DFT results

At the r²SCAN level, As substituting for Si in hexagonal WSi2 (P6222) (1 in 18) shows a substitution energy E_sub of 2.01 eV.
At the SevenNet-l3i5+D3(BJ) (machine-learned potential) level, silicon substituting for phosphorus (SiP) in GaInPSb (I2_12_12_1, orthorhombic) (1 of 8 replaced) shows a substitution energy E_sub of 0.97 eV.